DFT results

| compound | space group | system | method | remark | result |
|---|---|---|---|---|---|
| Si(111) with one F on each top Si atom | - | etch step ClF3(g) → ClF (near the surface, with no covalent bond to it) + 2 F (together on the site's own Si), with the surface's Si-Si (the named bond) parted (the first reaction of ClF3 near the Si-Si back bond of (*Si)3SiF), 1.15 nm^2 surface supercell | transition-state theory on rev-vdW-DF2//r2SCAN+rVV10 | r2SCAN+rVV10 missed its lab check on barriers; a structure isn't fully relaxed; another bond may react more easily | log10 of the rate of crossing the barrier in s⁻¹ (from the gas at 1 Torr, per free site, 25 °C) 2.4; log10 of the rate of crossing the barrier in s⁻¹ (from the gas at 1 Torr, per free site, 250 °C) 2.2; log10 of the rate of crossing the barrier in s⁻¹ (from the gas at 1 Torr, per free site, 600 °C) 2.3; log10 of the rate constant of crossing the barrier in s⁻¹ (from the adsorbed state, 25 °C) 11.5 |
| trigonal Ta2N | No. 162 | vacancy-mediated migration of Cu, substitutional on the Ta site, paired with a Ta vacancy, chemical potentials limited by the elemental phases or spontaneous vacancy formation, competing compounds neglected | optB86b-vdW on r2SCAN geometries | the same calculation in r2SCAN missed its lab check; diffusion in real samples may be far faster | activation energy of diffusion with equilibrium vacancies (Ta-rich) 5.73 eV; activation energy of diffusion with equilibrium vacancies (N-rich) 4.18 eV |
| Te-doped GaN (P63mc, 1.39% of N sites substituted, 6.1×10²⁰ cm⁻³) | - | non-SOC calculation, ordered array of neutral impurities, host at its undoped r2SCAN lattice constants | TASK on r2SCAN geometries | the same calculation in HSE06 missed its lab check | calculated change in the band gap (undoped host with as many electrons in jellium) -0.024 eV; rise of the absorption edge (undoped host with as many electrons in jellium) 1.050 eV; optical effective mass (undoped host with as many electrons in jellium) 0.362 m_e; unscreened plasma energy (undoped host with as many electrons in jellium) 1.53 eV |
| CsCl-type NiAl(110) / about 10 Å of melt-quenched Ta3SiN2 / CsCl-type NiAl(110) junction | - | minimum-energy sample out of 3 small ones, bottom layer first, close-packed directions ∥ | GGA-PBEsol | the same calculation in r2SCAN missed its lab check; a learned potential made the glass | rigid work of separation (at the weakest rigid cut) 3.72 J/m²; relaxed work of separation (at the weakest rigid cut) 2.95 J/m²; rigid work of separation (between the lower NiAl and the Ta3SiN2) 3.87 J/m²; rigid work of separation (between the Ta3SiN2 and the upper NiAl) 4.13 J/m² |